{"compound": "cubic BAs", "space_group": "F4̄3m, no. 216", "system": "uniaxial tension along [111] superimposed on a constant hydrostatic tensile stress of 2 GPa, other stress components relaxed, stress and strain relative to the hydrostatic state", "method": "GGA-PBEsol", "true tensile stress σ at ε = 15% [GPa]": 27.0, "true tensile stress σ at ε = 16.2% [GPa]": 26.7, "true tensile stress σ at ε = 17.5% [GPa]": 25.5}
{"compound": "B1 MgO", "system": "Ga_Mg-Sc_Mg associate, lowest formation energy configuration for each q", "method": "r²SCAN", "remark": "not checked against measurements", "relaxation volume of the defect with charge -1, electron chemical potential at the VBM [Å³]": 18.8, "ΔV_rel (q = -1, E_F = E_C) [Å³]": 9.0}
{"compound": "a-InGaZnO₄ terminated by OH at an areal density of 6.9 nm⁻²", "system": "band of the bend of OH bonded to two Zn (mixed with the Mo-O stretch of O bonded to Ga and Mo; the 2nd highest in wavenumber of 3 such; one mode per cell) at the reacting site before the step O-MoO2Cl* + H2O → O-MoO2(OH)* + HCl (earlier: MoO2Cl2 binds at O-H and loses Cl as HCl), simulation cell of 1.2 nm²", "method": "r²SCAN+rVV10", "remark": "not checked against measurements; one small patch, and a learned potential made the glass", "per-cell infrared absorption intensity for light polarized normal to the surface [km/mol]": 0.0}
{"compound": "a free-standing (010) film of 6 cation layers cut from polar orthorhombic (Pca21) ZrO2", "system": "polar axis c, 2×1 cell, bare, doped with 2 N for O and 1 O vacancy per 54 Å² cell, dopants in the outermost cation layer", "method": "PBEsol on r²SCAN+rVV10 geometries", "remark": "not checked against measurements", "solution energy with NH₃ consumed and H₂O released [eV per N]": 2.314, "doping-induced change in the vacuum level difference (dopant-side surface minus opposite surface) [eV]": -0.97}
{"compound": "reaction Ru(dmbd)(CO)3* → Ru(dmbd)(CO)2* + CO* on Ru(10-15) precovered with 1.2 dmbd per nm²", "system": "1.69 nm² cell, dmbd: 2,3-dimethylbutadiene", "method": "harmonic transition-state theory on optB88-vdW//rev-vdW-DF2", "remark": "the same calculation in rev-vdW-DF2 missed its lab check on clean surfaces' barriers; only an estimate, as no saddle converged; may be too fast, as any rise to the separated fragments isn't counted", "log10 γ (reaction probability per gas-phase collision with the surface, no blocking by the layer, 300 °C)": 0.0}
{"compound": "additional Cl atom in a-Ta₅₀Si₂₀N₃₀", "system": "single cell, lowest-energy site, Ta neighbors at 2.46, 2.50, 2.51 and 2.57 Å", "method": "r²SCAN", "remark": "a learned potential made the glass", "ω_min of the three Cl vibrational modes in the frozen-host approximation [cm^-1]": 211, "median of the three chlorine vibration frequencies in the frozen-host approximation [cm^-1]": 286, "highest of the three local vibrational mode (LVM) frequencies of Cl in the frozen host [cm^-1]": 340}
{"compound": "a single Co adatom on Pt(100)", "method": "transition-state theory on PBEsol with r²SCAN+rVV10's prefactor", "remark": "the same calculation in r2SCAN+rVV10 missed its lab check on barriers; the prefactor is assumed, and may be tenfold off", "adatom-surface atom exchange rate per path at 25 °C [s⁻¹]": 150, "adatom-surface atom exchange rate per path at 100 °C [s⁻¹]": 19000, "adatom-surface atom exchange rate per path at 250 °C [s⁻¹]": 4.9e+06, "adatom-surface atom exchange rate per path at 400 °C [s⁻¹]": 1.1e+08}
{"compound": "the gas-phase dissociation MnCp(CO)(PH3)⁺ → MnCp(CO)⁺ + PH3", "method": "ωB97M-V//ωB97X-D3(BJ)", "remark": "not checked against measurements; a ground state's spin is unsure", "dissociation energy at 0 K [eV]": 0.90}
{"compound": "AlN(0001), with three F for every four top Al atoms", "system": "Ga atom (in C2H6Ga; bonded to 2 C, and to 2 F of the surface) of reacted GaMe3 (split into C2H6Ga (on Al and F) and CH3 (on Al)), coverage 1.00 per nm²", "method": "r²SCAN on r²SCAN+rVV10 geometries", "remark": "the slab has an unscreened polarization field; other products may be lower", "Bader charge on Ga in the ground state [e]": 1.50, "Bader charge on Ga in the core-hole state, including the charge of the hole [e]": 1.83, "adsorbate's uptake of Bader electrons in response to core ionisation (overstates the charge transfer)": 0.19}
{"compound": "zinc-blende GaP", "space_group": "F-43m", "system": "Nb on Ga's site, in its lowest form at each charge", "method": "DD-r²SCAN", "remark": "not checked against measurements", "lowest principal value of the force dipole tensor at defect charge q = +1, Fermi level at the top of the valence band (positive when it dilates the crystal) [eV]": 4.4, "intermediate principal double-force moment of the defect (elastic dipole, positive = expansive), charge +1, Fermi level at the top of the valence band [eV]": 4.4, "most positive principal value of the elastic dipole tensor for charge state +1, Fermi level pinned at the VBM (positive for an expansive defect) [eV]": 6.3}
{"compound": "HfO₂:Mg,Mo (6.25 and 6.25 cat%, respectively) in the monoclinic P21/c phase", "system": "no applied stress, one SQS realization with cell contents Hf₂₈Mg₂Mo₂O₆₄", "method": "GGA-PBEsol", "remark": "not checked against measurements", "shortest axis of the pseudocubic unit cell [Å]": 5.080, "pseudocubic lattice parameter b_pc, with a_pc ≤ b_pc ≤ c_pc [Å]": 5.156, "longest edge of the pseudocubic cell [Å]": 5.256}
{"compound": "amorphous indium-gallium oxide (2:1 In:Ga)", "system": "O atom (bonded to 3 In and 1 Ga; 3.20 Å from the defect) at interstitial H (charge -1; as H on metal; nearest metals In at 2.0 Å, In at 2.0 Å, Ga at 3.0 Å, Ga at 3.2 Å and In at 3.5 Å)", "method": "LAK on r²SCAN geometries", "remark": "such values missed their lab check; a learned potential made the glass; usually not the lowest form at this charge; includes a lasting rearrangement of the glass", "oxygen-17 quadrupolar coupling C_Q [MHz]": 2.06}
{"compound": "molybdenum-doped Zn₂SnO₄ (P₄₁₂₂) with Mo substituting on 3.12% of Zn sites (7.7×10²⁰ cm⁻³)", "system": "charge-neutral periodic doping, site bonded to 6 oxygen atoms, cell fixed to the undoped r2SCAN lattice, no spin-orbit interaction", "method": "LAK on r²SCAN geometries", "remark": "the same calculation in HSE06 missed its lab check", "optical effective mass for E ∥ c (pure host, rigid bands, equal electron count) [m_e]": 0.403, "optical effective mass perpendicular to the c axis (undoped host, rigid bands, same electron concentration) [m_e]": 0.398}
{"compound": "HfO₂/SiO₂/Si(001)", "system": "Si atom (bonded to 4 Si at 2.36 to 2.38 Å; 5.6 Å from the defect's centre; 1.7 Å into the Si from the Si/SiO2 interface at the channel's upper face) at interstitial H (charge 0; spin moment 1 μB; 1.4 Å into the amorphous SiO2 from the Si/SiO2 interface at the channel's upper face) in a stack", "method": "HSE", "remark": "one small model of the interface", "IAO atomic charge of silicon in the electronic ground state [e]": -0.17}
{"compound": "Ag", "space_group": "Fm-3m", "system": "Ni on Ag's site", "method": "optB86b-vdW on r²SCAN geometries", "remark": "not checked against measurements", "E_sol(Ni) vs. bulk Ni [eV]": 0.71}
{"compound": "non-crystalline In–Ga–Zn oxide with [In]:[Ga]:[Zn] = 3:1:2", "system": "O atom (bonded to 1 In, 1 Ga and 2 Zn; 3.49 Å from the defect) at interstitial H (charge -1; as a hydroxyl; nearest metals Ga at 2.4 Å, Ga at 2.5 Å, In at 2.6 Å, In at 2.7 Å and Zn at 3.2 Å)", "method": "LAK on r²SCAN geometries", "remark": "such values missed their lab check; a learned potential made the glass; it may ionize in a larger cell; metals trap two of the electrons, and in HSE06 such forms are almost never as stable as charge +1; the sign means little, as η is near 1", "oxygen-17 quadrupolar coupling C_Q [MHz]": -3.26}
{"compound": "alpha-quartz SiO₂", "space_group": "P3₂21, no. 154", "system": "B_Si-Cuᵢ associate, spin-polarized, total moment 0 μB at charge state 0 and 1 μB at charge state -1", "method": "r²SCAN", "remark": "one charge is never the lowest (negative U); this method missed its lab check", "ε(0/1-) − E_v [eV]": 6.08, "E_c − ε(0/1-) [eV]": 0.53}
{"compound": "ordered Hf₀.₅Zr₀.₅O₂", "space_group": "Pc, no. 7", "system": "C_O-Sc_Hf associate, polar orthorhombic phase, Hf and Zr in alternate (001) planes, charge +1, on the O site with 2 Hf at 2.04 to 2.13 Å and 1 Zr at 2.17 Å, atom: C with 2 O at 1.44 to 1.56 Å, 1 Zr at 2.17 Å, 1 Sc at 2.24 Å and 1 Hf at 2.37 Å, part of the defect", "method": "r²SCAN ΔSCF", "remark": "such values missed their lab check; the ground state's spin is unsure", "C 1s BE shift referenced to the carbon-on-oxygen defect with charge -2 [eV]": 5.24, "initial-state component of the C 1s XPS chemical shift, referenced to carbon substituting for oxygen in the -2 charge state [eV]": 4.74, "final-state relaxation contribution to the C 1s BE shift (reference: C on the O sublattice at charge -2) [eV]": 0.50}
{"compound": "gas-phase dissociative ionization e⁻ + Mg(NH2)(NHtBu) → Mg(NHtBu)⁺ (rearranged) + NH2 + 2 e⁻", "method": "PBE0-D3(BJ)//ωB97X-D3(BJ)", "remark": "not checked against measurements", "reaction threshold energy from thermochemistry at 0 K [eV]": 10.07}
{"compound": "monoclinic HfO2", "space_group": "P21/c", "system": "Ca on Hf's site next to interstitial H, charge 0, spin 1/2, about C1 symmetry, nucleus: Ca with 1 H at 2.18 Å and 7 O at 2.21 to 2.48 Å, part of the defect, 2.48 Å from the atom with the most spin", "method": "r²SCAN on HSE06 geometries", "remark": "this charge is never the stable one; the isotropic part lacks core polarization", "a_iso for calcium-43 [MHz]": 0.14, "anisotropic ⁴³Ca hyperfine constant b (A∥ = a + 2b) [MHz]": -1.23}
{"compound": "corundum (Al₂O₃)", "system": "Cl_O-Si_Al associate, lowest formation energy configuration for each q", "method": "HSE", "remark": "the pair may not be bound; not checked against measurements", "ΔE^f (q = +2, E_F = E_v, hydrostatic, ΔV/V_0 = -1.5%) [meV]": 251, "ΔE^f (q = +2, E_F = E_v, hydrostatic, ΔV/V_0 = +1.5%) [meV]": -246, "change in defect formation energy at -2% biaxial strain in the (001) plane for charge state +2, with the Fermi level at the VBM [meV]": 619, "change in defect formation energy at +2% biaxial strain in the (001) plane for charge state +2, with the Fermi level at the VBM [meV]": -174, "formation energy at -1% strain under [100] uniaxial stress relative to the unstrained crystal, charge state +2, energetically most favourable orientation, Fermi level at the valence band maximum [meV]": 96, "formation energy at +1% strain under [100] uniaxial stress relative to the unstrained crystal, charge state +2, energetically most favourable orientation, Fermi level at the valence band maximum [meV]": -38}
{"compound": "amorphous Ga-Zn oxide (Ga:Zn = 1:5)", "system": "O atom (neighbours Ga at 1.95 Å (which has 3 O), Zn at 1.96 Å (4 O), Ga at 1.96 Å (5 O), Zn at 2.07 Å (4 O); 3.03 Å from the defect) at an O vacancy with one H 2.8 Å away (charge -1; as H on metal; the missing O was bonded to 1 Ga and 2 Zn; the metals nearest to the vacant site are Zn at 1.5 Å, Ga at 1.6 Å, Zn at 1.9 Å, Zn at 3.2 Å and Zn at 3.5 Å)", "method": "HSE06 ΔSCF on r²SCAN geometries", "remark": "not checked against measurements; a learned potential made the glass; metals trap two of the electrons, and in HSE06 such forms are almost never as stable as charge +1; without the cell's charged background, about 0.2 eV higher per unit of positive charge", "ΔBE(O 1s) relative to the O mean in the defect-free film [eV]": 0.41}
{"compound": "H transfer to the surface, BH₂OC(CF₃)(CHC(CF₃)(O))* → BHOC(CF₃)(CHC(CF₃)(O))* + H*, on Rh(100)", "method": "optB88-vdW//rev-vdW-DF2", "remark": "the same calculation in rev-vdW-DF2 missed its lab check", "energy of the activated complex relative to the reactant in the gas phase [eV]": -2.52}
{"compound": "bare anatase TiO2(101)", "system": "surface Ti atom (bonded to 5 O, and to Cl of the adsorbate; 0.7 Å below the adsorbate-free surface's top heavy atom) beside intact adsorbed AlMe2Cl, coverage 0.86 per nm²", "method": "r²SCAN on r²SCAN+rVV10 geometries", "Bader charge on Ti in the ground state [e]": 2.29}
{"compound": "layer of atomic F on the Si-terminated tetragonal WSi2(112) surface", "system": "F at a coverage of 9.7 × 10¹⁸ atoms m⁻²", "method": "BEEF-vdW on rescaled rev-vdW-DF2 geometries", "remark": "the same calculation in rev-vdW-DF2 missed its lab check on pure metals; metastable, as a structure with another adatom moved lies lower", "layer adsorption energy per F atom, referenced to HF(g) minus ½ H₂(g), exothermic negative [eV]": -1.25}
{"compound": "Si2N2O on Si(001)", "system": "Si atom (bonded to 1 F at 1.57 Å, 1 O at 1.66 Å and 2 N at 1.69 to 1.74 Å; bonded to the added F; 3.4 Å into the amorphous Si2N2O from the interface) at a Si dangling bond (backed by two N and one O) with added F (charge 0; 3.2 Å into the amorphous Si2N2O from the interface) in a stack", "method": "PBEsol ΔSCF on HSE06 geometries", "remark": "atoms' shifts narrowly missed their lab check; one small model of the interface; the frozen core made Si's shifts 12% too large in test molecules; includes this model's interface dipole", "Si 2p XPS chemical shift from the mean binding energy inside the defect-free silicon [eV]": 3.26, "initial-state term of the Si 2p XPS chemical shift, measured from the mean peak position within the Si layer of the defect-free model [eV]": 1.53, "total minus initial-state Si 2p binding energy shift, both relative to the interior average of the defect-free Si [eV]": 1.73}
{"compound": "TaCl₅ on hydroxylated β-Ga₂O₃(010) with 5.8 nm⁻² terminal and 5.8 nm⁻² bridging OH", "system": "adsorbed as the whole molecule, 0.73 per square nanometre", "method": "r²SCAN+rVV10", "remark": "a bond of the surface opens", "q_ads (Bader, net) [e]": -0.34, "vacuum-level change caused by the adsorbate [eV]": 1.06}
{"compound": "Si(111):CH₃ (1 ML, atop every top Si)", "system": "one impact of a neutral 25 eV Ar atom, incident along the normal, on a line that passes 1.03 Å from H 2.3 Å above the top and 1.30 Å from H 2.3 Å above the top, slab at 0 K, at the moment of the greatest force on the projectile", "method": "r²SCAN+rVV10 on r²SCAN geometries", "remark": "not checked against measurements; one trajectory, not a mean", "potential energy with respect to the substrate at rest and the projectile at infinite separation [eV]": 16.32}
{"compound": "Hf0.5Zr0.5O2/SiO2 on Si(001)", "system": "O atom (bonded to 3 Zr at 2.07 to 2.38 Å and 1 Hf at 2.15 Å; 2.4 Å from the defect's centre; 2.7 Å into the amorphous Hf0.5Zr0.5O2 from the SiO2/Hf0.5Zr0.5O2 interface nearest the channel's lower face) at an O vacancy (charge 0; 0.9 Å into the amorphous Hf0.5Zr0.5O2 from the SiO2/Hf0.5Zr0.5O2 interface nearest the channel's lower face) in a stack", "method": "PBEsol ΔSCF on HSE06 geometries", "remark": "atoms' shifts narrowly missed their lab check; one small model of the interface; without the defect, a final state kept from drawing electrons into an empty level; a final state kept from drawing electrons into an empty level", "defect-induced shift in the O 1s binding energy of the same atom [eV]": 0.15, "O 1s binding-energy shift excluding final-state screening, vs. the same atom with no defect [eV]": 0.21, "final-state contribution to the O 1s core-level shift relative to the same atom without the defect [eV]": -0.06}
{"compound": "fivefold-coordinated site on the α-AlF₃ (011̄2) surface", "system": "ligand transfer F* + AlCl(CH3)2 → Cl* + AlF(CH3)2, which hands Cl to a top Al atom (originally bonded to 5 F), cell area 1.92 nm²", "method": "HSE06-D3(BJ)//r²SCAN+rVV10", "remark": "not checked against measurements; the ligand ends on another atom", "ΔE_r from isolated reactants to desorbed products [eV]": 0.10}
{"compound": "a bilayer of ZrSSe (Se-Zr-S from the bottom) on SnSe2 with its upper layer shifted 5/12 of the cell's long diagonal from AbC CaB stacking", "system": "sites lettered from the bottom, anions in capitals, strained to a common lattice, AbC AbC is at 1/3", "method": "r²SCAN+rVV10", "remark": "not checked against measurements", "energy difference ΔE from the AbC AbC configuration [meV per unit cell]": 10.78, "interlayer spacing d (between the facing atomic planes) [Å]": 3.178, "electrostatic potential step Δφ across the slab (vacuum above minus below) [mV]": 62.2}
{"compound": "Si-H bond oxidation of SiF₃-H by H₂O₂ together with F⁻ in water", "system": "3 extra explicit H2O, preassociated etchant at 1 mol/L, multistep oxidation", "method": "ωB97M-V/SMD//B3LYP-D4", "remark": "this method missed its lab check", "Gibbs energy of activation at 25 °C taken as the largest increase from the reactants or any preceding minimum on or off the reaction path [kJ mol⁻¹]": 75.4, "log10 of the pseudo-first-order Eyring rate constant per bond in s⁻¹ at 25 °C and 1 mol/L preassociated etchant": -0.4}